Task: estimate the HSE06 result for BaCoGa6 in P4/mmm.
Answer: elastic constant C33 123.0 GPa, elastic constant C44 38.20 GPa and Hill-averaged Poisson ratio 0.260

Q: What does HSE06 give for the (100) facet of orthorhombic S2SnSr in Pmn21, No. 31 (thickness t = 10.4 Å)?
A: The calculated electronic band gap is 1.0 eV.

Task: estimate the PBEsol result for a neutral vacant titanium site (Va(Ti)) (site 6 of 7) in monoclinic Ge3Si5Ti7W in Pm, No. 6 (calculated in a cell of 32 atoms).
Answer: DOS near E_F (about ±0.4 eV) 0.658 states/eV per atom

Task: estimate the MACE-MPA-0 (machine-learned potential) result for WCoRh7 in Fmm2.
Answer: bulk modulus B 269 GPa

Task: estimate the r²SCAN result for a neutral vacant antimony site (Va(Sb)) in rhombohedral Cs5CuSb2 in R-3m, No. 166 (32-atom host supercell, chemical potentials taken from the elemental phases).
Answer: formation enthalpy 3.8 eV

Q: What does DD-PBE0 give for CsPbInCl6 in P312?
A: The calculated electronic band gap is 5.9 eV.

Q: What does r²SCAN give for a neutral vacant rhodium site (Va(Rh)) in cubic AuCuRhZn in F-43m, No. 216 (calculated in a cell of 32 atoms)?
A: The DOS near E_F (about ±0.4 eV) is 0.317 states/eV per atom.

Q: What does HSE06 give for the (010) facet of monoclinic Hf2NiP in P21/m, No. 11 (thickness t = 5.3 Å) (remark: doubtful: it includes the strain energy of another functional's geometry)?
A: The surface energy per unit area is 2.3 J/m².

Q: What does r²SCAN give for the (100) facet of tetragonal InNb8 in I4/mmm, No. 139 (thickness t = 4.9 Å)?
A: The mean nearest-neighbour distance is 2.694 Å, the film thickness measured between the outermost atomic centers is 3.059 Å and the shortest interatomic distance is 2.637 Å.

Q: What does r²SCAN give for the (11-20) facet of trigonal Mg2NiO3 in P-3m1, No. 164 (thickness t = 8.9 Å)?
A: The highest spin magnetic moment among all atomic sites is 1.666 μB.

Task: estimate the r²SCAN result for a neutral native copper interstitial (Cu(i)) in tetragonal CuSbTi in I4/mmm, No. 139 (30-atom host supercell, chemical potentials taken from the elemental phases).
Answer: formation enthalpy 1.4 eV

Task: estimate the PBEsol result for a neutral gallium-on-phosphorus antisite defect (Ga(P)) (site 3 of 3) in orthorhombic AsGa8P6Sb in Amm2, No. 38 (32-atom host supercell, chemical potentials taken from the elemental phases).
Answer: formation enthalpy 1.9 eV

Task: estimate the HSE06 result for a neutral aluminum interstitial defect (Al(i)) in tetragonal tantalum phosphide (TaP) in I41md, No. 109 (calculated in a cell of 36 atoms).
Answer: calculated HOMO-LUMO energy gap ΔE_HL 0.000 eV

Task: estimate the PET-OMAD-S (machine-learned potential) result for the (100) facet of tetragonal Pd2Sc2Sn in P4/mbm, No. 127 (thickness t = 7.5 Å).
Answer: surface energy per unit area 1.4 J/m²

Task: estimate the LDA result for orthorhombic AsCoTi in Pnma, No. 62.
Answer: DOS near E_F (about ±0.4 eV) 0.588 states/eV per atom

Q: What does PET-MAD-S 1.6 (machine-learned potential) give for a neutral vacant platinum site (Va(Pt)) (site 1 of 4) in tetragonal Pd2Pt9Ti in P4/mmm, No. 123 (24-atom host supercell, chemical potentials taken from the elemental phases)?
A: The formation enthalpy is 1.8 eV.